r²SCAN gives F migration by the interstitial mechanism in Ta2C (space group P-3m1) (remark: not checked against measurements) a migration energy E_m within the (001) plane excluding ZPE of 1.80 eV and an energy barrier to diffusion parallel to the (001) plane including zero-point vibrational energy of 1.77 eV.
PBEsol on rescaled r2SCAN geometries gives C hopping between interstitial positions in zirconium boride ZrB₂ (space group No. 191) (on the way C takes a site of B and pushes that atom out) (remark: not checked against measurements) a migration energy E_m within the (001) plane excluding ZPE of 1.19 eV and a diffusion barrier in the (001) plane with r2SCAN zero-point correction of 1.13 eV.
r2SCAN+rVV10 on rescaled r2SCAN geometries predicts that C migration by the interstitial mechanism in Zr (space group P63/mmc) (remark: the same calculation in r2SCAN missed its lab check on diffusivities) has a migration energy E_m within the (001) plane excluding ZPE of 2.26 eV and a diffusion barrier in the (001) plane with r2SCAN zero-point correction of 2.22 eV.
RPBE on rescaled r2SCAN geometries predicts that C hopping between interstitial positions in tungsten silicide WSi₂ (space group No. 139) (remark: not checked against measurements) has a migration energy E_m within the (001) plane excluding ZPE of 0.86 eV and a diffusion barrier in the (001) plane with r2SCAN zero-point correction of 0.83 eV.
PBEsol on rescaled r2SCAN geometries predicts that Ar migration by the interstitial mechanism in Ru2Al3 (space group I4/mmm) (remark: not checked against measurements; the small cell strains the interstitial, raising its energy; the small cell strains the saddle, raising its energy; a lower path may have been missed) has a migration energy E_m within the (001) plane excluding ZPE of 0.55 eV and a diffusion barrier in the (001) plane with r2SCAN zero-point correction of 0.55 eV.
r2SCAN+rVV10 on rescaled r2SCAN geometries predicts that Cl hopping between interstitial positions in molybdenum silicide MoSi₂ (space group No. 139) (on the way Cl takes a site of Si and pushes that atom out) (remark: not checked against measurements) has a migration energy E_m within the (001) plane excluding ZPE of 1.28 eV and a diffusion barrier in the (001) plane with r2SCAN zero-point correction of 1.25 eV.
PBEsol on rescaled r2SCAN geometries predicts that C migration by the interstitial mechanism in Ta4N3 (space group I4/mmm) (on the way C takes a site of N and pushes that atom out) (remark: not checked against measurements; a lower path may have been missed) has a migration energy E_m within the (001) plane excluding ZPE of 4.41 eV and a diffusion barrier in the (001) plane with r2SCAN zero-point correction of 4.38 eV.